Computed values

formula & space group & system & functional & result \\
\hline
Hf₄TeSe₃ & C2 & +1.6% isotropic strain within the (010) plane & SCAN+rVV10 & calculated E_gap 0.00 eV \\
C6Cl4BrNO & P21 & - & DFT-LDA & m_e* 4.72 mₑ \\
Mn₅Ta & P-62m & - & r²SCAN & V/N 15.5 Å^3/atom \\
CS2 & P42/mnm & +2.25% biaxial strain in the (001) plane & HSE06+D3 & V/N 31.7 Å^3/atom \\
ZrNi₂Si₂ & I4/mmm & - & TM & DOS within ~0.2 eV of E_F 0.591 states/eV per atom \\
TlInCl₆ & C2 & -1.2% isotropic strain within the (001) plane & rev-vdW-DF2 & V/N 26.8 Å^3/atom \\
ZrTaNi2Au2Al2 & P3m1 & - & HSE & calculated E_gap 0.00 eV \\
Cr5NiTe8 & P2/m & -1.5% biaxial strain in the (001) plane & SOGGA11 & net magnetization 1.00 μB per atom \\